First-principles data

monolayer of In₂SeTe₂ adopting the α-In₂Se₃ structure, layer sequence Te–In–Te–In–Se from top to bottom, the polar form is the one with its fourfold metal below, in the reversed form with its fourfold metal above, on the polar form's lattice by r2SCAN+rVV10 (remark: not checked against measurements) → energy relative to the polar form 13.30 meV per 5-atom cell, electrostatic potential step (vacuum above minus below) 1.357 V
AlInSSe₂ monolayer (α-In₂Se₃ type, Se-Al-S-In-Se bottom to top), the polar form is the one with its fourfold metal below, in a form with the polarity reversed, on its own relaxed lattice by GGA-PBEsol (remark: not checked against measurements) → energy relative to the polar form 139.92 meV per 5-atom cell